ordered PbSe0.5S0.5 [R-3m, No. 166] was studied in AMSET without the carriers' screening of phonons (r2SCAN's bands fitted to HSE06's, with spin-orbit coupling), where its ratio of POP to total scattering rate for holes in the pristine crystal at T = 600 K equals 98 %, its p-type power factor anisotropy at 600 K (AMSET, best-axis peak over worst-axis value at the same doping) equals 1.0, its doping-optimised p-type AMSET power factor along the most favourable axis at 600 K equals 10.8 μW/(cm K²), its hole conductivity σ_p from AMSET (10¹⁹ holes/cm³, 600 K) equals 167 S/cm and its μ_h (p = 10¹⁹ cm⁻³, 600 K, AMSET) equals 104 cm² V⁻¹ s⁻¹.
Within AMSET without the carriers' screening of phonons (r2SCAN's bands fitted to HSE06's, with spin-orbit coupling), Ag2SnSe2S [Cmc21, No. 36] is found to have a ratio of POP to total scattering rate for holes in the pristine crystal at T = 600 K of 79 %, a p-type power factor anisotropy at 600 K (AMSET, best-axis peak over worst-axis value at the same doping) of 7.8, a doping-optimised p-type AMSET power factor along the most favourable axis at 600 K of 25.5 μW/(cm K²), a hole conductivity σ_p from AMSET (10¹⁹ holes/cm³, 600 K) of 10 S/cm and a μ_h (p = 10¹⁹ cm⁻³, 600 K, AMSET) of 6 cm² V⁻¹ s⁻¹.
γ-In2Se3 [P61, No. 169] was studied in AMSET without the carriers' screening of phonons (r2SCAN's bands fitted to HSE06's, with spin-orbit coupling), where its ratio of POP to total scattering rate for holes in the pristine crystal at T = 600 K equals 97 %, its p-type power factor anisotropy at 600 K (AMSET, best-axis peak over worst-axis value at the same doping) equals 1.5, its doping-optimised p-type AMSET power factor along the most favourable axis at 600 K equals 3.4 μW/(cm K²), its hole conductivity σ_p from AMSET (10¹⁹ holes/cm³, 600 K) equals 3 S/cm and its μ_h (p = 10¹⁹ cm⁻³, 600 K, AMSET) equals 2 cm² V⁻¹ s⁻¹.
Li2PtO2 [Immm, No. 71] was studied in AMSET without the carriers' screening of phonons (r2SCAN's bands fitted to HSE06's, with spin-orbit coupling), where its ratio of POP to total scattering rate for holes in the pristine crystal at T = 600 K equals 96 %, its p-type power factor anisotropy at 600 K (AMSET, best-axis peak over worst-axis value at the same doping) equals 6.3, its doping-optimised p-type AMSET power factor along the most favourable axis at 600 K equals 10.4 μW/(cm K²), its hole conductivity σ_p from AMSET (10¹⁹ holes/cm³, 600 K) equals 3 S/cm and its μ_h (p = 10¹⁹ cm⁻³, 600 K, AMSET) equals 2 cm² V⁻¹ s⁻¹.
RaNb8O14 [Pbam, No. 55] was studied in AMSET without the carriers' screening of phonons (r2SCAN's bands fitted to HSE06's, with spin-orbit coupling), where its ratio of POP to total scattering rate for holes in the pristine crystal at T = 600 K equals 88 %, its p-type power factor anisotropy at 600 K (AMSET, best-axis peak over worst-axis value at the same doping) equals 2.9, its doping-optimised p-type AMSET power factor along the most favourable axis at 600 K equals 4.6 μW/(cm K²), its hole conductivity σ_p from AMSET (10¹⁹ holes/cm³, 600 K) equals 2 S/cm and its μ_h (p = 10¹⁹ cm⁻³, 600 K, AMSET) equals 1 cm² V⁻¹ s⁻¹.
Ba2SiTe4 [P21/m, No. 11] was studied in AMSET without the carriers' screening of phonons (r2SCAN's bands fitted to HSE06's, with spin-orbit coupling), where its ratio of POP to total scattering rate for holes in the pristine crystal at T = 600 K equals 96 %, its p-type power factor anisotropy at 600 K (AMSET, best-axis peak over worst-axis value at the same doping) equals 20.6, its doping-optimised p-type AMSET power factor along the most favourable axis at 600 K equals 6.3 μW/(cm K²), its hole conductivity σ_p from AMSET (10¹⁹ holes/cm³, 600 K) equals 10 S/cm and its μ_h (p = 10¹⁹ cm⁻³, 600 K, AMSET) equals 6 cm² V⁻¹ s⁻¹.
Within AMSET without the carriers' screening of phonons (r2SCAN's bands fitted to HSE06's, with spin-orbit coupling), ordered Cd0.8Zn0.2Se [R3m, No. 160] is found to have a ratio of POP to total scattering rate for holes in the pristine crystal at T = 600 K of 94 %, a p-type power factor anisotropy at 600 K (AMSET, best-axis peak over worst-axis value at the same doping) of 1.9, a doping-optimised p-type AMSET power factor along the most favourable axis at 600 K of 8.0 μW/(cm K²), a hole conductivity σ_p from AMSET (10¹⁹ holes/cm³, 600 K) of 14 S/cm and a μ_h (p = 10¹⁹ cm⁻³, 600 K, AMSET) of 9 cm² V⁻¹ s⁻¹.
CuGa3P2Se2 [Fmm2] (temperature: 600, bands: hse06, carriers: holes, doping: 19) was studied in AMSET without the carriers' screening of phonons (r2SCAN's bands fitted to HSE06's, with spin-orbit coupling), where its ratio of POP to total scattering rate for holes in the pristine crystal at T = 600 K equals 87 %, its 1/τ_POP (holes, pure crystal, 600 K) equals 63.0 per ps and its thermoelectric power from AMSET for 10¹⁹ holes/cm³ at 600 K equals 377 μV/K.
Within AMSET without the carriers' screening of phonons (r2SCAN's bands fitted to HSE06's, with spin-orbit coupling), CdZnTeSe [R3m] is found to have a ratio of POP to total scattering rate for holes in the pristine crystal at T = 600 K of 95 %, a p-type power factor anisotropy at 600 K (AMSET, best-axis peak over worst-axis value at the same doping) of 1.9, a doping-optimised p-type AMSET power factor along the most favourable axis at 600 K of 10.9 μW/(cm K²), a hole conductivity σ_p from AMSET (10¹⁹ holes/cm³, 600 K) of 39 S/cm and a μ_h (p = 10¹⁹ cm⁻³, 600 K, AMSET) of 24 cm² V⁻¹ s⁻¹.
Within AMSET without the carriers' screening of phonons (r2SCAN's bands fitted to HSE06's, with spin-orbit coupling), Ba3Rh(CN)3 [P63/m, No. 176] is found to have a ratio of POP to total scattering rate for holes in the pristine crystal at T = 600 K of 97 %, a p-type power factor anisotropy at 600 K (AMSET, best-axis peak over worst-axis value at the same doping) of 7.7, a doping-optimised p-type AMSET power factor along the most favourable axis at 600 K of 10.8 μW/(cm K²), a hole conductivity σ_p from AMSET (10¹⁹ holes/cm³, 600 K) of 2 S/cm and a μ_h (p = 10¹⁹ cm⁻³, 600 K, AMSET) of 1 cm² V⁻¹ s⁻¹.
NaGaS2 [I-42d] was studied in AMSET without the carriers' screening of phonons (r2SCAN's bands fitted to HSE06's, with spin-orbit coupling), where its ratio of POP to total scattering rate for holes in the pristine crystal at T = 600 K equals 86 %, its p-type power factor anisotropy at 600 K (AMSET, best-axis peak over worst-axis value at the same doping) equals 1.1, its doping-optimised p-type AMSET power factor along the most favourable axis at 600 K equals 1.7 μW/(cm K²), its hole conductivity σ_p from AMSET (10¹⁹ holes/cm³, 600 K) equals 5 S/cm and its μ_h (p = 10¹⁹ cm⁻³, 600 K, AMSET) equals 3 cm² V⁻¹ s⁻¹.
ordered Cd0.25Zn0.75Se [Pmn21, No. 31] was studied in AMSET without the carriers' screening of phonons (r2SCAN's bands fitted to HSE06's, with spin-orbit coupling), where its ratio of POP to total scattering rate for holes in the pristine crystal at T = 600 K equals 97 %, its p-type power factor anisotropy at 600 K (AMSET, best-axis peak over worst-axis value at the same doping) equals 1.0, its doping-optimised p-type AMSET power factor along the most favourable axis at 600 K equals 7.1 μW/(cm K²), its hole conductivity σ_p from AMSET (10¹⁹ holes/cm³, 600 K) equals 14 S/cm and its μ_h (p = 10¹⁹ cm⁻³, 600 K, AMSET) equals 8 cm² V⁻¹ s⁻¹.
Within AMSET without the carriers' screening of phonons (r2SCAN's bands fitted to HSE06's, with spin-orbit coupling), AgZn2GaSe4 [I-42m, No. 121] is found to have a ratio of POP to total scattering rate for holes in the pristine crystal at T = 600 K of 95 %, a p-type power factor anisotropy at 600 K (AMSET, best-axis peak over worst-axis value at the same doping) of 1.0, a doping-optimised p-type AMSET power factor along the most favourable axis at 600 K of 11.0 μW/(cm K²), a hole conductivity σ_p from AMSET (10¹⁹ holes/cm³, 600 K) of 18 S/cm and a μ_h (p = 10¹⁹ cm⁻³, 600 K, AMSET) of 11 cm² V⁻¹ s⁻¹.
CuHg2AlS4 [I-4, No. 82] was studied in AMSET without the carriers' screening of phonons (r2SCAN's bands fitted to HSE06's, with spin-orbit coupling), where its ratio of POP to total scattering rate for holes in the pristine crystal at T = 600 K equals 97 %, its p-type power factor anisotropy at 600 K (AMSET, best-axis peak over worst-axis value at the same doping) equals 1.1, its doping-optimised p-type AMSET power factor along the most favourable axis at 600 K equals 12.3 μW/(cm K²), its hole conductivity σ_p from AMSET (10¹⁹ holes/cm³, 600 K) equals 7 S/cm and its μ_h (p = 10¹⁹ cm⁻³, 600 K, AMSET) equals 4 cm² V⁻¹ s⁻¹.
Ga4SnSb2Te [I-42m] was studied in AMSET without the carriers' screening of phonons (r2SCAN's bands fitted to HSE06's, with spin-orbit coupling), where its ratio of POP to total scattering rate for holes in the pristine crystal at T = 600 K equals 77 %, its p-type power factor anisotropy at 600 K (AMSET, best-axis peak over worst-axis value at the same doping) equals 1.0, its doping-optimised p-type AMSET power factor along the most favourable axis at 600 K equals 41.9 μW/(cm K²), its hole conductivity σ_p from AMSET (10¹⁹ holes/cm³, 600 K) equals 249 S/cm and its μ_h (p = 10¹⁹ cm⁻³, 600 K, AMSET) equals 155 cm² V⁻¹ s⁻¹.
Within AMSET without the carriers' screening of phonons (r2SCAN's bands fitted to HSE06's, with spin-orbit coupling), Cd2Zn2TeS3 [C2] is found to have a ratio of POP to total scattering rate for holes in the pristine crystal at T = 600 K of 95 %, a p-type power factor anisotropy at 600 K (AMSET, best-axis peak over worst-axis value at the same doping) of 1.1, a doping-optimised p-type AMSET power factor along the most favourable axis at 600 K of 8.1 μW/(cm K²), a hole conductivity σ_p from AMSET (10¹⁹ holes/cm³, 600 K) of 14 S/cm and a μ_h (p = 10¹⁹ cm⁻³, 600 K, AMSET) of 9 cm² V⁻¹ s⁻¹.
Na3CuTe2 [Pnma, No. 62] was studied in AMSET without the carriers' screening of phonons (r2SCAN's bands fitted to HSE06's, with spin-orbit coupling), where its ratio of POP to total scattering rate for holes in the pristine crystal at T = 600 K equals 89 %, its p-type power factor anisotropy at 600 K (AMSET, best-axis peak over worst-axis value at the same doping) equals 224.2, its doping-optimised p-type AMSET power factor along the most favourable axis at 600 K equals 27.6 μW/(cm K²), its hole conductivity σ_p from AMSET (10¹⁹ holes/cm³, 600 K) equals 9 S/cm and its μ_h (p = 10¹⁹ cm⁻³, 600 K, AMSET) equals 6 cm² V⁻¹ s⁻¹.